{"compound": "InGaZnO₄ in a low-density amorphous state at 5.53 g/cm³", "system": "Zn atom (bonded to 4 O at 1.92 to 1.99 Å) (the lower in coupling of 2 such), defect-free, quenched sample 6", "method": "LAK on r2SCAN geometries", "remark": "such values missed their lab check; a learned potential made the glass", "⁶⁷Zn quadrupolar coupling constant C_Q [MHz]": -15.8}